Calculated properties

rev-vdW-DF2 predicts that OH on Al-terminated RuAl(100) has a net QTAIM charge on the adsorbate of -0.94 e, an adsorbate-induced work function change, one adsorbate per 1.07 nm² of -0.01 eV and a highest harmonic wavenumber of the adsorbate of 3592 cm-1.
r2SCAN predicts that F on O's site in amorphous In-Ga oxide (In:Ga = 1:2) (charge +1, as a fluoride ion, with F bonded to Ga at 1.86 Å, Ga at 2.00 Å) (remark: a learned potential made the glass) has a highest harmonic wavenumber of the defect with the host atoms frozen of 496 cm-1 and a Bader charge of that F of -0.79 e.
DD-PBE0 gives interstitial F in amorphous In-Ga-Zn oxide (In:Ga:Zn = 5:1:3) (at a site where it rests at charge -1 as a fluoride ion, with F bonded to In at 2.16 Å, In at 2.16 Å, In at 2.40 Å, Fermi level at the conduction band minimum, against ½F2) (remark: a learned potential made the glass; not checked against measurements; one site in one model; includes a lasting rearrangement of the glass) a ΔE_f (charge -1) of -2.92 eV.
r2SCAN+rVV10 with PBEsol's Born charges and ε∞ gives Pb-doped rutile TiO2 with 1 Pb replacing Ti and 1 O vacancy per 12 formula units (lowest arrangement found, stress-free, space group Pm, the ideal rutile cell's axes a ≤ b, single domain at 0 K and fixed strain) (remark: this method missed its lab check; the rutile cell is partly reconstructed; the rutile cell can't hold a distortion that may lower it; the cell is polar, so this may be a frozen ferroelectric's response; undoped rutile TiO2 comes out much too soft) a dielectric constant along c between fields of ±1 MV/cm of 185, a field-induced polarisation along c at 1 MV/cm, stiffer sense of 12.99 μC/cm2, an energy storage density at 1 MV/cm in the stiffer direction along the c axis of 6.35 J/cm³, a ΔP_c at 1 MV/cm (E ∥ c, softer sense) of 19.53 μC/cm2 and an electrostatic energy density stored under a field of 1 MV/cm applied in the softer sense of the c axis of 9.40 J/cm³.
LAK + Boltzmann transport with a constant mean free path gives α-ThSi2-type LaSi2 (I41/amd) (r2SCAN structure) (remark: the same calculation in r2SCAN missed its lab check) an apparent carrier concentration from the magnitude of the mean Hall coefficient at 295 K of 6.81 ×10²² cm⁻³ and a μ_Hall/ℓ (T = 295 K, MFP ℓ in nm) of 0.624 cm2/V·s.
HSE06 on r2SCAN geometries gives the twin-like I3 (T2) stacking fault on (0001) planes in indium(III) arsenide (P6_3mc, No. 186) (periodic images 57 Å apart) (remark: a shift away from the gap comes only from the repetition) a calculated bandgap narrowing of 0.006 eV, a VBM shift relative to the perfect crystal of -0.005 eV and a ΔE_c relative to the perfect crystal (positive = higher in energy) of -0.011 eV.
rev-vdW-DF2 on r2SCAN+rVV10 geometries gives one CO2 molecule in amorphous Si:H at 10 at.% H concentration (cell composition H12Si108) (remark: not checked against measurements; a learned potential made the glass; for the intact gas, which may also react with the glass; may be too low, as a cell with no path isn't counted) a barrier to permeation (highest point of the easiest path through the glass, relative to the free gas, median from one cell) of 1.45 eV and a barrier to diffusion (highest point of the easiest path through the glass, relative to the lowest site, median from one cell) of 1.27 eV.
r2SCAN+rVV10 gives chlorotrimethylsilane on the bare AlN(10-10) surface (1.08 intact molecules per nm²) (remark: not checked against measurements; at best metastable, as a reacted form is lower in r2SCAN+rVV10) an adsorption energy, negative when adsorption is favourable of -1.05 eV.
PBE0-D3(BJ)//ωB97X-D3(BJ) predicts that the reaction Al(OAc)(g) + e⁻ → Al⁻(g) + OAc(g) (remark: not checked against measurements) has a thermochemical onset at 0 K of 4.61 eV.
BEEF-vdW on rescaled rev-vdW-DF2 geometries predicts that C in place of one Ni atom in the top plane of the Ni-terminated δ-Ni2Si(100) surface (axes b < a < c, C relaxes off the site) (remark: the same calculation in rev-vdW-DF2 missed its lab check on pure metals; the clean slab may be magnetic) has a substitution energy with C referenced to gas-phase CH4 minus 2 H2 and Ni to ferromagnetic bulk Ni of 3.26 eV.
HSE06 gives Si dangling-bond defect of the N_2O≡Si type near the interface of Si4O5N2 on Si(001) (1.9 Å into the a-Si4O5N2 from interface 1) (remark: one site in one model) a net spin moment of the cell at charge 0 of 1 Bohr magnetons, a distance from the Si atom to its nearest bonded neighbor, O, in the 0 charge state of 1.629 Å, an IAO charge of the Si atom, charge state 0 of 1.22 e and a largest atomic Hirshfeld spin population, on Si, charge state 0 of 0.62 Bohr magnetons.
r2SCAN on rescaled PBEsol geometries gives an unsupported (110) film with a thickness of 1.8 nm, made of cobalt aluminide (Pm-3m, No. 221) (9 monolayers, 300 K, transport along [1-10]) (remark: not checked against measurements) a Sharvin conductance per unit width with E_F shifted by -0.2 eV of 10.2 G₀/nm, a Sharvin conductance per unit width with E_F shifted by -0.1 eV of 9.11 G₀/nm, a Sharvin conductance per unit width with E_F shifted by +0.1 eV of 7.85 G₀/nm and a Sharvin conductance per unit width with E_F shifted by +0.2 eV of 9.92 G₀/nm.
r2SCAN+rVV10 + harmonic transition-state theory on rescaled r2SCAN geometries and vibrations predicts that F_i diffusion in titanium disilicide (Cmcm, No. 63) (along [001], the fastest diffusion direction) (remark: not checked against measurements; most of the impurity would be trapped at vacancies, so a measured diffusivity would be lower) has a log10 diffusivity (m²/s, T = 100 °C) of -12.3, a log10 diffusivity (m²/s, T = 400 °C) of -9.9, a log10 diffusivity (m²/s, T = 800 °C) of -8.7, an activation energy for diffusion from the Arrhenius slope at 400 °C of 0.41 eV and a log10 D_0 (D_0 in m²/s, T = 400 °C) of -6.8.
r2SCAN+rVV10 gives NH3 adsorbed on GaN(10-10) with one OH on each top Ga and one H on each top N (1.01 intact molecules per nm²) (remark: not checked against measurements) an adsorption energy, negative when adsorption is favourable of -0.54 eV.
harmonic transition-state theory on r2SCAN+rVV10//rev-vdW-DF2 gives the reaction Ir(hfac)(CO)2* + O* → Ir(CF3C(O)CC(CF3)O)(CO)2* + OH* on Ir(211) (hfac: hexafluoroacetylacetonate) (remark: the same calculation in rev-vdW-DF2 missed its lab check on barriers) a log10 of the site-normalized forward rate constant in s⁻¹ at unit coverages, 200 °C of -10.3, a log10 of the site-normalized forward rate constant in s⁻¹ at unit coverages, 300 °C of -6.2, a log10 of the site-normalized forward rate constant in s⁻¹ at unit coverages, 400 °C of -3.3 and a log10 of the reverse rate constant in s⁻¹ at 300 °C, per site at unit coverages of -5.0.
vdW-DF2 predicts that SiMe3Cl adsorbed on bare TiN(111), ending in Ti (coverage 1.08 per nm², reacted: split into SiC2H4 (on Ti), 3 × H (on Ti), CH2 (on Ti) and Cl (on Ti), 1 Si-C, 1 Si-Cl and 3 C-H bonds opened) (remark: the same calculation in r2SCAN+rVV10 missed its lab check; other products may be lower) has an energy change on reactive adsorption of the gas-phase molecule (negative if exothermic) of -7.43 eV.